Calculated properties

Task: estimate the PBE result for Mo2SSe2Te (P21/m).
Answer: calculated direct band gap 1.253 eV

Q: What does PBEsol give for Na5Cl3Br2 (C2/m)?
A: The static εr is 6.4.